{"compound": "SrPd2GaSi", "space_group": "P4/nmm", "system": "(100) surface, 6.4 Å film", "method": "HSE03", "remark": "doubtful: it includes the strain energy of another functional's geometry", "surface energy σ [J m-2]": 0.89}
{"compound": "Zr2TiN2(010) slab", "space_group": "C2/m", "system": "film 9.2 angstroms in thickness", "method": "PET-OMAD-S (machine-learned potential)", "surface energy σ [J m-2]": 1.61}
{"compound": "ScBiS2(010) slab", "space_group": "C2/c", "system": "film 5.5 angstroms in thickness", "method": "PET-OMat-S (machine-learned potential)", "surface energy σ [J m-2]": 0.52}
{"compound": "Hf3RhCo2(010) slab", "space_group": "Cmmm", "system": "film 13.4 angstroms in thickness", "method": "SG4", "surface energy σ [J m-2]": 1.99}
{"compound": "diiron boride(100) slab", "space_group": "I4/mcm", "system": "film 7.5 angstroms in thickness", "method": "DFT (r2SCAN)", "remark": "doubtful", "surface energy σ [J m-2]": 3.37}
{"compound": "PbN3Br(010) slab", "space_group": "Pnma", "system": "film 4.2 angstroms in thickness", "method": "WC", "remark": "doubtful: it includes the strain energy of another functional's geometry", "surface energy σ [J m-2]": 0.13}
{"compound": "SrLaCu2As2(11-20) slab", "space_group": "P-3m1", "system": "film 8.3 angstroms in thickness", "method": "hybrid DFT (HSE06)", "remark": "doubtful: it includes the strain energy of another functional's geometry", "surface energy σ [J m-2]": 1.05}
{"compound": "BaIr4Si4(001) slab", "space_group": "I4/m", "system": "film 6.1 angstroms in thickness", "method": "DFT-PBEsol", "surface energy σ [J m-2]": 1.70}
{"compound": "TiNb", "space_group": "I4/mmm", "system": "(110) surface, 14.7 Å film", "method": "r2SCAN+SOC", "surface energy σ [J m-2]": 2.04}
{"compound": "TaMoN2", "space_group": "P-6m2", "system": "(11-20) surface, 5.7 Å film", "method": "optB88-vdW", "remark": "doubtful: it includes the strain energy of another functional's geometry", "surface energy σ [J m-2]": 2.73}
{"compound": "MgCdSeTe(11-20) slab", "space_group": "R3m", "system": "film 8.8 angstroms in thickness", "method": "DFT-PBEsol", "surface energy σ [J m-2]": 0.33}
{"compound": "Zr4NiGe", "space_group": "I422", "system": "(100) surface, 13.0 Å film", "method": "MS1", "remark": "doubtful: it includes the strain energy of another functional's geometry", "surface energy σ [J m-2]": 2.09}
{"compound": "HfTe2Cl2(110) slab", "space_group": "C2/m", "system": "film 10.7 angstroms in thickness", "method": "MS-PBEl", "remark": "doubtful: it includes the strain energy of another functional's geometry", "surface energy σ [J m-2]": -0.05}
{"compound": "Nb3AsP2(010) slab", "space_group": "Fdd2", "system": "film 10.7 angstroms in thickness", "method": "MACE-MPA-0 (machine-learned potential)", "surface energy σ [J m-2]": 1.71}
{"compound": "NaLiZnTe2(11-20) slab", "space_group": "P3m1", "system": "film 8.8 angstroms in thickness", "method": "r2SCAN+SOC", "remark": "doubtful: it includes the strain energy of another functional's geometry", "surface energy σ [J m-2]": 0.29}
{"compound": "Ti2Co(100) slab", "space_group": "I4/mcm", "system": "film 8.7 angstroms in thickness", "method": "r2SCAN+rVV10", "surface energy σ [J m-2]": 2.59}
{"compound": "strontium zirconium selenide(010) slab", "space_group": "Pnma", "system": "film 7.9 angstroms in thickness", "method": "hybrid DFT (HSE06)", "surface energy σ [J m-2]": 0.51}
{"compound": "LaZrNbN3(100) slab", "space_group": "P21/m", "system": "film 11.2 angstroms in thickness", "method": "hybrid DFT (HSE06)", "remark": "doubtful: it includes the strain energy of another functional's geometry", "surface energy σ [J m-2]": 2.20}
{"compound": "NbMo2(110) slab", "space_group": "I4/mmm", "system": "film 11.2 angstroms in thickness", "method": "DFT (r2SCAN)", "surface energy σ [J m-2]": 2.86}
{"compound": "La8Al2Ge", "space_group": "C2/m", "system": "(001) surface, 13.4 Å film", "method": "DFT-PBEsol", "surface energy σ [J m-2]": 0.95}
{"compound": "PdTeSe(010) slab", "space_group": "P21/m", "system": "film 5.9 angstroms in thickness", "method": "DFT (r2SCAN)", "surface energy σ [J m-2]": 0.67}
{"compound": "CaScSe2(11-20) slab", "space_group": "R-3m", "system": "film 5.9 angstroms in thickness", "method": "hybrid DFT (HSE06)", "remark": "doubtful: it includes the strain energy of another functional's geometry", "surface energy σ [J m-2]": 0.82}
{"compound": "La3ZnIn2(10-10) slab", "space_group": "P-3m1", "system": "film 4.7 angstroms in thickness", "method": "DFT (r2SCAN)", "surface energy σ [J m-2]": 0.86}
{"compound": "MgY2(001) slab", "space_group": "Cmcm", "system": "film 10.8 angstroms in thickness", "method": "PET-OMAD-S (machine-learned potential)", "surface energy σ [J m-2]": 0.86}